First-principles data

Compound	Symmetry	Functional	Computed band gap E_g [eV]
Bi1 Mg1 Ni2	Cmcm, No. 63	r²SCAN+rVV10	0.00